DFT results

When LaRh2Zn5 (Immm) is calculated with HSE06 hybrid DFT, the DOS within ~0.4 eV of E$_F$ is 0.375 states/eV per atom.
We ran r2SCAN meta-GGA on a neutral vacancy on the Cu sublattice ($\mathrm{V_{Cu}}$) (site 2 of 2) in La$_4$Cu$_3$S$_4$O$_4$ (Fmm2) (simulation box of 30 atoms) and found that its DOS within ~0.4 eV of E$_F$ is 0.476 states/eV per atom.
We ran r2SCAN meta-GGA on Ca substituting for La in La2CuAl6Si4 (R-3m) (1 in 8) and found that its DOS within ~0.4 eV of E$_F$ is 0.249 states/eV per atom.
When La$_2$AuCu$_4$Si$_3$ (C222) is calculated with vdW-DF3-opt2, the DOS within ~0.4 eV of E$_F$ is 0.430 states/eV per atom.
When a Sr dopant on a La site ($\mathrm{Sr_{La}}$) (next to 2 As, 1 P and 3 Se) in La$_8$As$_3$PSe$_4$ (R$\bar{3}$m) (substitution level 1/16) is calculated with BEEF-vdW, the DOS within ~0.4 eV of E$_F$ is 0.484 states/eV per atom.
We ran r²SCAN+SOC on a Ge dopant on a Bi site ($\mathrm{Ge_{Bi}}$) in La$_3$Sn$_4$Bi (I4/mcm) (substitution level 1/4) and found that its DOS within ~0.4 eV of E$_F$ is 0.526 states/eV per atom.
We ran HSE06 hybrid DFT on a neutral Fe vacancy in Mg2FeCo3 (R-3m) (24-atom cell) and found that its DOS within ~0.4 eV of E$_F$ is 0.347 states/eV per atom, its spin polarisation near the Fermi level is -26.28 %, its total spin magnetic moment of the cell is 30.6 μ_B and its highest spin moment of any atom is 3.172 μ_B.
When a Bi dopant on a Ge site ($\mathrm{Bi_{Ge}}$) in Cu$_2$GeTe$_3$ (Cc) (substitution level 1/6) is calculated with WC, the DOS within ~0.4 eV of E$_F$ is 0.312 states/eV per atom.
We ran r²SCAN+SOC on a neutral vacancy on the Cu sublattice ($\mathrm{V_{Cu}}$) in YCuSi (P4/nmm) (simulation box of 24 atoms) and found that its DOS within ~0.4 eV of E$_F$ is 0.333 states/eV per atom.
When an Al dopant on a Pd site ($\mathrm{Al_{Pd}}$) in cubic PdSe$_2$ (substitution level 1/8) is calculated with DFT-LDA, the DOS within ~0.4 eV of E$_F$ is 0.570 states/eV per atom.
When a N dopant on a C site ($\mathrm{N_{C}}$) (site 3 of 4) in Ta$_5$V$_2$C$_7$ (R$\bar{3}$m) (with 14.3% nitrogen) is calculated with HSEsol, the DOS within ~0.4 eV of E$_F$ is 0.326 states/eV per atom.
We ran HSE06 hybrid DFT on a neutral vacancy on the Sr sublattice ($\mathrm{V_{Sr}}$) in SrNi$_2$Si$_2$ (I4/mmm) (simulation box of 25 atoms) and found that its DOS within ~0.4 eV of E$_F$ is 0.427 states/eV per atom.
We ran DFT (PBEsol) on a Ga dopant on a Ti site ($\mathrm{Ga_{Ti}}$) (6-fold site) in epsilon-TiO (substitution level 1/18) and found that its DOS within ~0.4 eV of E$_F$ is 0.179 states/eV per atom.
When Sr$_3$AlO (Pm$\bar{3}$m) is calculated with HSE06 hybrid DFT, the DOS within ~0.4 eV of E$_F$ is 0.570 states/eV per atom and the maximum zone-centre vibrational frequency of the computational cell is 228.9 cm^-1.
When a substitutional Ca atom ($\mathrm{Ca_{W}}$) (12-fold site) in A15 W (substitution level 1/32) is calculated with MS0, the DOS within ~0.4 eV of E$_F$ is 0.541 states/eV per atom.
We ran vdW-DF3-opt1 on Cu substituting for Ge (site 1 of 2) in Pt2Ge (P31m) (1 in 9) and found that its DOS within ~0.4 eV of E$_F$ is 0.424 states/eV per atom.